DFT results

LiAuSn (P63/mmc) by HSE => density of states within about 0.2 eV of the Fermi level 0.241 states/eV per atom
Mo₂N (molybdenum nitride) (R3̄m) by SOGGA => density of states within about 0.2 eV of the Fermi level 0.558 states/eV per atom, mean Fermi velocity 4.181 10⁵ m/s, Drude plasma energy (mean over directions) 4.888 eV, Drude plasma energy (in the basal plane) 5.238 eV, Drude plasma energy (along c) 4.101 eV, resistivity times mean free path, ρλ (mean over directions) 9.555 10⁻¹⁶ Ω m²
PtAgCu₂ intermetallic (I4/mmm) by MVS => density of states within about 0.2 eV of the Fermi level 0.244 states/eV per atom, mean Fermi velocity 9.847 10⁵ m/s
BaAg₅ intermetallic (F4̄3m) by MN15-L => density of states within about 0.2 eV of the Fermi level 0.665 states/eV per atom